Calculated properties

tetragonal RhPtNiAl₃ (P4mm) was studied in PET-OMat-S (machine-learned potential), where its lowest optical phonon frequency at Γ (imaginary shown as negative) equals 74.66 1/cm.